With r2SCAN+rVV10, we obtain for the reaction Si2H6(g) → SiH3* + SiH3* (dissociative adsorption) at the two atoms of one dimer (bare Si and bare Si) on otherwise Cl-covered Si(001) with a (2×1) reconstruction (surface supercell of 2.36 nm²) a Si-Si distance at the transition state (a bond that the reaction forms, shorter of two) of 3.02 Å, a Si-Si distance at the transition state (a bond that the reaction forms, longer of two) of 3.37 Å, a Si-Si distance at the transition state (a bond that the reaction breaks) of 2.41 Å and a lower bound on the transition state's imaginary frequency of 74 cm-1.